DFT results

Task: estimate the PBEsol result for CrTaO<sub>4</sub> (space group Cmmm, orthorhombic).
Answer: average DOS within approximately ±0.2 eV of the Fermi level 0.125 states/eV per atom, spin polarization around the Fermi energy 96.56 % and largest local magnetic moment (spin contribution) 2.740 μ_B

Q: What does LDA give for the (001) surface of MnFeO<sub>2</sub> (space group I4<sub>1</sub>/amd, tetragonal) (8.9 Å thick)?
A: The average DOS within approximately ±0.2 eV of the Fermi level is 0.737 states/eV per atom, the spin polarization around the Fermi energy is -37.64 % and the largest local magnetic moment (spin contribution) is 4.113 μ_B.

Task: estimate the PBE+D3(BJ) result for a sheet of In3Te4 (space group R-3m) (1 layer).
Answer: average DOS within approximately ±0.2 eV of the Fermi level 0.195 states/eV per atom

Task: estimate the LDA result for the (111) surface of Au (space group Fm-3m) (11.7 Å film).
Answer: average DOS within approximately ±0.2 eV of the Fermi level 0.304 states/eV per atom

Q: What does rSCAN give for the (0001) surface of Pt<sub>2</sub>Si<sub>3</sub> (space group P6<sub>3</sub>/mmc, hexagonal) (18.0 Å thick)?
A: The average DOS within approximately ±0.2 eV of the Fermi level is 0.284 states/eV per atom.

Q: What does PBEsol give for the (10-10) surface of TaCr2 (space group P63/mmc) (4.2 Å film) (remark: doubtful)?
A: The average DOS within approximately ±0.2 eV of the Fermi level is 1.589 states/eV per atom.

Q: What does PBE give for ordered Sn<sub>0.5</sub>Ge<sub>0.5</sub>Sb (space group R3m, rhombohedral)?
A: The average DOS within approximately ±0.2 eV of the Fermi level is 0.387 states/eV per atom.

Task: estimate the PBEsol result for the (10-10) surface of TiTaN<sub>2</sub> (space group P-3m1, trigonal) (7.6 Å thick).
Answer: average DOS within approximately ±0.2 eV of the Fermi level 0.547 states/eV per atom

Task: estimate the LDA result for the (010) surface of W<sub>3</sub>GeSi<sub>5</sub> (space group Fmm2, orthorhombic) (6.8 Å thick).
Answer: average DOS within approximately ±0.2 eV of the Fermi level 0.681 states/eV per atom

Task: estimate the optB88-vdW result for L11 NiCu.
Answer: average DOS within approximately ±0.2 eV of the Fermi level 0.883 states/eV per atom and mean magnitude of the group velocity on the Fermi surface 3.415 10⁵ m/s

Task: estimate the LDA result for V<sub>2</sub>CN (space group P4/mmm, tetragonal).
Answer: average DOS within approximately ±0.2 eV of the Fermi level 0.608 states/eV per atom and mean magnitude of the group velocity on the Fermi surface 4.897 10⁵ m/s

Task: estimate the PBE result for the (001) surface of C49 TiSi<sub>2</sub> (space group Cmcm, orthorhombic) (8.9 Å thick) (remark: doubtful).
Answer: average DOS within approximately ±0.2 eV of the Fermi level 0.351 states/eV per atom